crystal; space group; system; method; result; observed
Al2ZrN3; R3m; -; r²SCAN; computed min. direct gap 1.31 eV; -
ScSb3Te6; C2/m, no. 12; -; r2SCAN+rVV10; computed min. direct gap 0.67 eV; -
PtInS4; C2/m, no. 12; -; r2SCAN+rVV10; computed min. direct gap 1.11 eV; -
AgAlS2 (silver thioaluminate); P-4m2, no. 115; -; HSE; computed min. direct gap 2.70 eV; AgAlS2 (chalcopyrite, I-42d): band gap = 3.13 eV
NaAlO2 (sodium aluminum dioxide); Pna2_1, no. 33; -; HSE; computed min. direct gap 5.81 eV; -
alpha-hexaboron monoxide; -; -; HSE; computed min. direct gap 2.82 eV; -
ordered CdTe0.5Se0.5; P-4m2, no. 115; -; HSE; computed min. direct gap 1.32 eV; -
KLiV4O8; C2/m; -; r2SCAN+U; computed min. direct gap 0.57 eV; -
Eu(SH)Br; P6_3mc, no. 186; -; HSE; computed min. direct gap 2.89 eV; -
Th3P2N2; R-3m, no. 166; -; HSE; computed min. direct gap 1.81 eV; -
Sr2N3H; I41md; -; HSE; computed min. direct gap 1.50 eV; -
Li2CuO2; Immm; -; r2SCAN+U+rVV10; computed min. direct gap 2.35 eV; -
ilmenite-type CoMnO3; -; -; r²SCAN; computed min. direct gap 0.64 eV; -
PdTe6O13; P-1, no. 2; no spin; HSE06+D3; "computed min. direct gap 2.31 eV; density ρ 6.20 g cm⁻³"; -
Cs2Mn2SnGeF6; C222_1, no. 20; -; r2SCANh; "computed min. direct gap 1.76 eV; density ρ 5.15 g cm⁻³; E_compound − E_competing phases 211 meV per atom"; -
pyrite-type nickel disulphide; Pa-3, no. 205; -; HSE; computed min. direct gap 2.49 eV; -
Cs2Cd3S6; C2/c, no. 15; -; HSE; "computed min. direct gap 2.84 eV; computed E_gap with SO coupling 2.84 eV"; -
Cd2AlAsS2; Imm2, no. 44; -; HSE; computed min. direct gap 2.16 eV; -
LiFe(O2)2; P4_2/n, no. 86; -; HSE; "computed min. direct gap 3.29 eV; density ρ 2.59 g cm⁻³"; -
BaMnSc2S5; Cmcm, no. 63; -; r2SCAN+U+rVV10; computed min. direct gap 1.48 eV; -
KMn4GaSe2; P4/mmm; -; HSE; computed min. direct gap 0.62 eV; -
ZnRh2O5; P-1; -; r²SCAN; computed min. direct gap 0.24 eV; -
wollastonite-2M (monocalcium silicate); -; -; r2SCAN0; "computed min. direct gap 7.88 eV; density ρ 2.95 g cm⁻³; E_compound − E_competing phases -29 meV per atom"; density = 2.9 g/cm³ (wollastonite 2M, X-ray density)
MnRuO3(SO4); P-1, no. 2; -; HSE06+D3; "computed min. direct gap 1.17 eV; density ρ 3.59 g cm⁻³"; -
HgW3O9; P6_3cm, no. 185; -; HSE; "computed min. direct gap 0.95 eV; computed E_gap with SO coupling 0.76 eV; density ρ 8.15 g cm⁻³"; -
AgGeIO6; P312, no. 149; -; HSE; "computed min. direct gap 2.44 eV; computed E_gap with SO coupling 1.69 eV"; -
BaZrP2; Pnma, no. 62; -; r²SCAN; computed min. direct gap 0.42 eV; -
RaAu2SnS4; Pban, no. 50; -; HSE; computed min. direct gap 2.55 eV; -
Sr6ZrSe8; Fm-3m, no. 225; -; r²SCAN; computed min. direct gap 2.28 eV; -
Cu3SnO5; P1, no. 1; -; HSE06+D3; "computed min. direct gap 2.64 eV; density ρ 6.82 g cm⁻³"; -
CrP2N5; C2/m, no. 12; -; r2SCAN+rVV10; computed min. direct gap 1.66 eV; -
BaMgSn2Se6; C2/m; -; r²SCAN; computed min. direct gap 1.36 eV; -